DFT results

fcc Ir Σ9 (221)[1-10] symmetrical tilt grain boundary with N impurity, most favorable segregation site, 1 solute per 0.89 nm² / r²SCAN / nearest Ir neighbour distance from the N solute 2.03 Å / q_Bader of the N solute -0.90 e / Voronoi volume of the N solute 10.9 Å³